[LAK on r²SCAN geometries] indium zinc oxide (amorphous, 1 In per 5 Zn), O atom (neighbours In at 2.18 Å (which has 6 O), Zn at 2.18 Å (4 O), Zn at 2.20 Å (5 O), In at 2.31 Å (5 O), In at 2.34 Å (6 O); H at 2.30 Å; 2.3 Å from the defect) at interstitial H (charge 0; as H on metal; nearest metals Zn at 1.7 Å, Zn at 2.2 Å, Zn at 2.6 Å, In at 2.6 Å and Zn at 2.6 Å) (remark: a learned potential made the glass; this form is never the stable one in HSE06): net s spin on the atom (in its PAW sphere) = 0.006 electrons, net p spin on the atom (in its PAW sphere) = 0.126 electrons
[B2GP-PLYP-D3(BJ)//ωB97X-D3(BJ)] gaseous Mn(iPr-amd), name: (N,N'-diisopropylacetamidinato)manganese (remark: not checked against measurements): vertical ionization energy = 5.99 eV, adiabatic ionization energy = 5.78 eV, vertical electron affinity = 0.10 eV, adiabatic electron affinity = 0.28 eV, anion vertical detachment energy = 0.35 eV
[ωB97M-V without VV10//ωB97X-D3(BJ)] gaseous Co(EtCp)2, name: bis(ethylcyclopentadienyl)cobalt: dipole moment = 0.52 D
[r²SCAN on r²SCAN+rVV10 geometries] Ru(0001) slab with an ordered (2×2) overlayer of O adatoms in threefold hcp positions (¼ monolayer), surface Ru atom (bonded to O and 9 Ru, and to Cl of the adsorbate; 1.1 Å below the adsorbate-free surface's top heavy atom; one of 2 alike) beside reacted MoO2Cl2 (split into ClMoO2 (on O and Ru) and Cl (on Ru)), 0.99 nm⁻² coverage (remark: other products may be lower): Bader charge of Ru (ground state) = 0.34 e, Bader charge of Ru (with the core hole, counting its charge) = 0.01 e